At the SCAN level, CaGa$_{4}$Ti$_{2}$ (I4/mmm) shows a computed E$_{g}$ of 0.0 eV.
According to MS-B86bl, GaIr$_{2}$Sc (Fm$\bar{3}$m) has a formation energy per atom of -0.8 eV/atom.